{"compound": "S2Se6SnTiZr2", "space_group": "Cm", "system": "1 + 1 superlattice", "method": "r2SCAN+D3(BJ)", "formation energy [eV/atom]": -1.24}
{"compound": "CoNiTa4", "space_group": "Cmme", "system": "1 + 1 superlattice", "method": "LAK", "volume [Å³/atom]": 16.1}
{"compound": "Co2Ir3Pt", "space_group": "P3m1", "method": "PBEsol", "formation energy [eV/atom]": 0.08}
{"compound": "C3Nb2Ta2", "space_group": "R3m", "system": "4 + 4 superlattice", "method": "r2SCAN", "density [g/cm³]": 11.18, "mean distance to the nearest neighbour [Å]": 2.200, "lattice constant a [Å]": 3.144, "lattice constant c [Å]": 60.76, "mean distance from Ta to its 3 nearest neighbours [Å]": 2.195, "mean distance from Nb to its 3 nearest neighbours [Å]": 2.207}
{"compound": "AlCo2Ni", "space_group": "Fm-3m", "method": "RPA@PBEsol", "remark": "doubtful: it includes the strain energy of another functional's geometry", "formation energy [eV/atom]": -0.15}
{"compound": "FeGaIrTi", "space_group": "F-43m", "method": "RPA@r2SCAN", "formation energy [eV/atom]": -0.67}
{"compound": "La2FeRuAl6", "space_group": "P4/mmm", "system": "1 + 1 superlattice", "method": "PBEsol", "volume [Å³/atom]": 19.7}
{"compound": "AlCu2InS2SeTe", "space_group": "P1", "system": "2 + 2 superlattice", "method": "r2SCAN", "volume [Å³/atom]": 22.6}
{"compound": "AlN2Sc", "space_group": "Pmc21", "method": "RPA@r2SCAN", "remark": "doubtful: it includes the strain energy of another functional's geometry", "formation energy [eV/atom]": -1.63}
{"compound": "LaNRh2Si2", "space_group": "I4/mmm", "method": "PBEsol", "volume [Å³/atom]": 15.6}
{"compound": "AlAs2GaIn2N2", "space_group": "Pc", "system": "2 + 2 superlattice", "method": "r2SCAN", "computed band gap [eV]": 0.00}
{"compound": "BaCa2OSn", "space_group": "P4/mmm", "method": "WC", "remark": "doubtful: it includes the strain energy of another functional's geometry", "formation energy [eV/atom]": -1.52}
{"compound": "Al4CdMgY6", "space_group": "P4/mmm", "system": "2 + 2 superlattice", "method": "HISS", "density of states within about 0.4 eV of the Fermi level [states/eV per atom]": 0.395}
{"compound": "MgMnSe2", "space_group": "P4/mmm", "system": "1 + 1 superlattice", "method": "AM05", "remark": "not the ground state", "volume [Å³/atom]": 19.9}
{"compound": "BiSbTa2Zr4", "space_group": "P4/mmm", "system": "2 + 2 superlattice", "method": "PBEsol", "volume [Å³/atom]": 20.9}
{"compound": "WCr5", "space_group": "Cmmm", "method": "SevenNet-0 (machine-learned potential)", "shear modulus (Hill average) [GPa]": 35.18, "Young's modulus (Hill average) [GPa]": 100.2, "highest zone-centre vibration of the computed cell [cm⁻¹]": 304.2, "Poisson's ratio (Hill average)": 0.425, "longitudinal speed of sound in a polycrystal [km/s]": 5.213, "transverse speed of sound in a polycrystal [km/s]": 1.885}